Calculations on a free-standing 1.03 nm diameter [010] nanowire of PtSi in Pnma (20 atoms per repeat, as Pt10Si10, 300 K, current along the wire) with PBEsol on rescaled r2SCAN geometries (remark: not checked against measurements) yield a ballistic conductance (Fermi level shifted by -0.2 eV) of 5.47 G₀, a ballistic conductance (Fermi level shifted by -0.1 eV) of 4.99 G₀, a ballistic conductance (Fermi level shifted by +0.1 eV) of 6.07 G₀ and a ballistic conductance (Fermi level shifted by +0.2 eV) of 6.24 G₀.
With r2SCAN+rVV10, we obtain for MoOCl4 adsorbed on OH-terminated amorphous TiO2 (4.1 OH nm⁻²) (1.46 nm² supercell) (remark: one patch of a glass that a learned potential made) a shortest distance from the molecule's Mo to the surface's O of 2.28 Å, a shortest distance from the molecule's Cl to the surface's Ti of 2.75 Å, an elongation of the molecule's most stretched Mo-Cl bond on adsorption of 5 % and a net Bader charge of the adsorbed molecule of -0.02 e.
Calculations on the reaction HfCp(NMe2)3 → C11H22HfN3* + H* (by C-H scission; HfCp(NMe2)3 = (cyclopentadienyl)tris(dimethylamido)hafnium) at a full inhibitor layer of CF3COOH (bound by CF3COOH → C2O2F3* + ½ H2; 6.3 per nm²), less one molecule per cell, on bare ruthenium(0001) (1.57 nm² supercell) with r2SCAN+rVV10 (remark: not checked against measurements; a product has no bond to the surface, and might desorb) yield a reaction energy (from the separated reactants to the adsorbed products) of -1.20 eV.
Calculations on the aqueous cleavage of the Nb-N bond of NbO(OH)2-NHNbO(OH)2 (a cluster model of the oxidised surface of a nitride of Nb) by HF with H3O⁺ (3 further explicit waters, etchant at 1 mol/L, its parts already together, a path on which the metal first binds the new group) with PBE0-D3(BJ)/SMD//B3LYP-D4 (remark: this method missed its lab check; the change with temperature is unreliable; the metal has fewer neighbors than in many solids, so may react far more easily than its film; the metal may hold too few waters; ωB97M-V's barriers on metals are below measured ones; forms with a further bridge, which can be much lower, were left out) yield a log10 of the Eyring rate per bond in s⁻¹ (80 °C, 1 mol/L of preassociated etchant) of 6.9.
With RPBE ΔSCF on r2SCAN+rVV10 geometries, we obtain for an F atom (bonded to 3 Mo of the surface; one of 6 alike) of reacted SF6 (split into S (on Mo) and 6 × F (on Mo)) on clean (110) surface of molybdenum (adsorption density 0.89 nm⁻²) (remark: not checked against measurements; other products may be lower) a core-level F 1s binding-energy shift (relative to F bonded to S in gaseous SF6, after adding the adsorbate-free surface's work function) of -5.54 eV.
With harmonic transition-state theory on optB88-vdW//rev-vdW-DF2, we obtain for surface-mediated loss of the CH3C(O)CHC(CH2)O ligand, Cu(CH3C(O)CHC(CH2)O)* → Cu* + CH3C(O)CHC(CH2)O*, on Al-terminated θ-CuAl2(001) (remark: the same calculation in rev-vdW-DF2 missed its lab check on barriers; the surface itself rearranges) a log10 of the backward rate constant in s⁻¹ (300 °C, per site at unit coverages) of 4.5.
With r2SCAN, we obtain for C at an interstitial site in β-trisilicon tetranitride (charge +4, atom: C with 3 N at 1.33 to 1.38 Å and 2 Si at 2.16 Å, part of the defect) a Bader charge of C (ground state) of 1.52 e.
With ωB97M-V//ωB97X-D3(BJ), we obtain for the gas-phase dissociative ionization e⁻ + TiF4(NCMe) → TiF3(NCMe) + F⁺ + 2 e⁻ (NCMe: acetonitrile) (remark: not checked against measurements) a thermochemical threshold energy at 0 K of 22.67 eV.
With r2SCAN+rVV10 on rescaled rev-vdW-DF2 geometries, we obtain for substitutional Zn at the Al site 5.5 Å below the Al-terminated γ-TiAl(110) surface (indices given with respect to the four-atom unit cell) (remark: the same calculation in rev-vdW-DF2 missed its lab check on pure metals; the slab may have a lower magnetic state) a substitution energy (Zn taken from solid Zn, Al returned to solid Al) of 0.45 eV.
Calculations on the reaction Hf(DME)* + 4 Cl* → Hf vacancy + HfCl4(DME)(g) (DME = 1,2-dimethoxyethane) at a top Hf atom (originally bonded to 4 O and 3 Cl) on chlorinated m-HfO2(-111) with 9.2 Cl/nm² (1.31 nm² surface cell) with r2SCAN+rVV10 (remark: not checked against measurements; includes the strain of a crowded layer; may include a rearrangement of the surface) yield a desorption energy of the etch product of 1.54 eV.
With HSE06-D3(BJ)//r2SCAN+rVV10, we obtain for the reaction O-[C4H12NSi]* + MoO2Cl2 → O-MoOCl2(O[C4H12NSi])* at a full inhibitor layer of bis(dimethylamino)dimethylsilane (bound by SiMe2(NMe2)2 + H* → SiC4H12N* + C2H7N; 0.7 per nm²) on methylated amorphous SiO2 with 2.8 Si-CH3/nm² and 1.4 OH/nm² (model of SiOCH) (1.45 nm² supercell) (remark: not checked against measurements; from a constrained structure, not a true saddle; one patch of a glass that a learned potential made; the slab may have a lower form) a transition-state energy (relative to the separated reactants) of 1.31 eV and an activation barrier (from the adsorbed state) of 1.99 eV.
Calculations on the reaction SiMe3(NEt2) → C7H18NSi* + H* (by C-H scission; SiMe3(NEt2) = (diethylamino)trimethylsilane) on bare W(110) (1.13 nm² cell) with r2SCAN+rVV10 (remark: not checked against measurements) yield a reaction energy (from the separated reactants to the adsorbed products, with the surface annealed) of -2.36 eV.
Calculations on an In atom (bonded to 6 O; 3.08 Å from the defect) at interstitial H (charge +1; as a hydroxyl; nearest metals Ga at 2.4 Å, Zn at 2.5 Å, Zn at 2.7 Å, Zn at 2.8 Å and Ga at 2.9 Å) in InGaZnO4 in the amorphous phase with HSE06 on r2SCAN geometries (remark: such values missed their lab check, which had only other elements; a learned potential made the glass; includes a lasting rearrangement of the glass) yield a quadrupole coupling C_Q of ¹¹⁵In of -79 MHz.
Calculations on an unsupported 6-cation-layer (010) slab cleaved from ferroelectric o-ZrO2 (Pca21) (polar axis along c, in-plane lattice parameters relaxed, areas refer to the as-cut cell, clean surfaces) with HSE06 on r2SCAN+rVV10 geometries (remark: not checked against measurements; the k-mesh can miss a band edge) yield an electron affinity (from the bulk band edge, mean of both faces) of 3.02 eV.
With rev-vdW-DF2, we obtain for the surface reaction SiH3Br(a) → SiH3(a) + Br(a) on the Si termination of hexagonal MoSi2(10-11) (remark: not checked against measurements; the surface itself rearranges) a reaction energy (each species adsorbed separately) of -1.11 eV.
With ωB97M-V//ωB97X-D3(BJ), we obtain for the gas-phase reaction MoOCl4 + Si(OCH3)(OSiH3)3 → MoO(OSi(OSiH3)3)Cl3 + CH3Cl (second reactant: a molecular model of a methoxy group; surface modeled: silica) (remark: not checked against measurements; the new group bends back onto the metal, which a surface may not allow) a reaction enthalpy at 298 K of -65.7 kJ/mol, a Gibbs energy of reaction at 100 °C and 1 bar of -47.3 kJ/mol, a Gibbs energy of reaction at 200 °C and 1 bar of -43.6 kJ/mol, a Gibbs energy of reaction at 300 °C and 1 bar of -40.1 kJ/mol and a Gibbs energy of reaction at 400 °C and 1 bar of -36.8 kJ/mol.
Calculations on Al-doped tetragonal (P42/nmc) HfO2 with Al on 18.8% of cation sites and compensating vacancies on 4.69% of O sites (zero stress, one Hf26Al6O61 special quasirandom structure (SQS)) with HSE06 on r2SCAN+rVV10 geometries (remark: the same calculation in r2SCAN+rVV10 missed its lab check; the polar phase is strongly distorted; the tetragonal cell is distorted, and is tetragonal only on average) yield an energy relative to the polar Pca21 phase of -79.0 meV per formula unit.
Calculations on the gas-phase DI channel e⁻ + SeF2 → 2e⁻ + SeF⁺ + F with B2GP-PLYP-D3(BJ)//ωB97X-D3(BJ) (remark: not checked against measurements) yield a thermochemical threshold energy at 0 K of 13.22 eV.
Calculations on zinc-blende SiC (3C, F-43m) containing 7.6×10²⁰ As atoms/cm³ in place of 1.56% of the Si atoms (periodic dopants in charge state q = 0, undoped lattice parameters from r2SCAN, w/o SOC) with r2SCAN (remark: the same calculation in HSE06 missed its lab check) yield a theoretical change in the band gap on doping (between the host-like band edges) of -0.011 eV.
With transition-state theory on optB88-vdW//r2SCAN+rVV10 (no better than guessing on published processes), we obtain for the initial uptake of bis(ethylcyclopentadienyl)ruthenium after the inhibitor 3-hexyne (100 Pa; a layer with a one-molecule gap in each cell wherever it stays) on clean TiN(100) versus NH2/NH-terminated amorphous Si3N4 (4.3 and 4.3 nm⁻², respectively) (at 10 Pa precursor) (remark: r2SCAN+rVV10 missed its lab check on sticking probabilities; first steps on ideal surfaces, not a film's selectivity; one patch of a glass that a learned potential made; the slab has a lower form; this approach missed its lab check on selectivity; uptake on Si3N4 is rough; uptake on TiN(100) is rough) a log10 of the uptake rate on TiN(100) over that on Si3N4 (150 °C) of 8.7, a log10 of the uptake rate on TiN(100) over that on Si3N4 (250 °C) of 7.1 and a log10 of the uptake rate on TiN(100) over that on Si3N4 (350 °C) of 6.1.
Calculations on Ba on W's site in 2H-WS2 in P63/mmc with DD-RSH-CAM (remark: this charge state isn't settled) yield a distance from the Ba atom to its nearest neighbour, S (charge -3) of 2.74 Å and a displacement of the Ba atom from the lattice site (charge -3) of 0.04 Å.
Calculations on the gas-phase reaction Mo(MeCp)(CO)2(NO) → Mo(CO)2(NO) + MeCp with PBE0-D3(BJ) yield a shortest Mo-C distance to the leaving ligand in the reactant of 2.340 Å, a longest Mo-C distance to the leaving ligand in the reactant of 2.391 Å, a total Wiberg-Mayer bond order to the leaving ligand of 1.09, a Bader charge on the leaving ligand in the reactant of -0.36 e and an electronic dissociation energy to unrelaxed fragments of 551 kJ/mol.
Calculations on the P–Te pair (neutral atoms, isolated) (lowest-energy electronic solution found, classical scattering integral over the repulsive part of the pair potential, energy as E_CM) with scalar-relativistic Hartree-Fock (remark: not checked against measurements) yield a momentum-transfer cross section (at 100 eV) of 4.42 Å², a momentum-transfer cross section (at 300 eV) of 2.57 Å², a momentum-transfer cross section (at 1000 eV) of 1.31 Å² and a momentum-transfer cross section (at 3000 eV) of 0.624 Å².
Calculations on a surface Ir atom (bonded to H and 9 Ir; 1.2 Å below the adsorbate-free surface's top heavy atom) beside reacted CH2 (split into CH (on Ir and O) and H (on Ir)) on O-covered Ir(111) (0.25 ML, fcc sites, 2×2) (adsorption density 0.98 nm⁻²) with RPBE ΔSCF on r2SCAN+rVV10 geometries (remark: other products may be lower) yield a core-level Ir 4f7/2 binding energy (from the Fermi level, calibrated to one measured line) of 60.44 eV and a core-level Ir 4f7/2 binding-energy shift (relative to the substrate's own line) of -0.37 eV.